[r²SCAN+rVV10] Ba3Nb2S9 (barium niobium sulfide) (P21/c, no. 14): effective mass of holes in the a direction = 1.2 m_e, out-of-plane hole effective mass (⊥ ab) = 2.7 m_e, m*h,b = 5.7 m_e
[r2SCAN meta-GGA] rhombohedral HoOF: hole effective mass in the ab plane = 1.9 m_e
[r²SCAN+rVV10] BaAgSb (barium silver antimonide) (P63/mmc, no. 194): hole effective mass in the ab plane = 0.12 m_e, m*h,∥c = 0.61 m_e
[r²SCAN+rVV10] Cs5Tc2N6 (cesium technetium nitride) (C2/c, no. 15): effective mass of holes in the a direction = 21 m_e, m*h,b = 48 m_e
[r²SCAN+rVV10] (NS2)(AsF6) (C2/m): m*h,b = 1.9 m_e, hole effective mass at 3° from the a* axis = 2.2 m_e
[r2SCAN meta-GGA] CsAl(SeO4)2 (C2/m): m*h,b = 1.3 m_e, hole band mass in a direction inclined at 13° to [100] = 18 m_e
[r²SCAN+rVV10] Sr4PI5 (C2/m): m*h,b = 0.53 m_e, m*h,∥c = 3.6 m_e
[r²SCAN+U+rVV10] CsVI3 (cesium vanadium iodide) (P63/mmc, no. 194): hole effective mass in the ab plane = 7.1 m_e, m*h,∥c = 2.6 m_e
[r²SCAN+rVV10] CeYGeCl2 (P3m1): hole effective mass in the ab plane = 34 m_e
[r2SCAN meta-GGA] Sr2CaIrO6 (P21/c): m*h,b = 2.2 m_e, hole band mass in a direction inclined at 2° to [100] = 2.7 m_e, hole effective mass at 2° from the normal to the ab plane = 39 m_e
[r²SCAN+rVV10] Cu(IO3)(OH) (Pnma): m*h,b = 5.6 m_e, effective mass of holes in the a direction = 8.6 m_e, m*h,∥c = 35 m_e
[r²SCAN+rVV10] NaLuTe2 (sodium lutetium telluride) (R-3m, no. 166): hole effective mass in the ab plane = 0.34 m_e, m*h,∥c = 2.7 m_e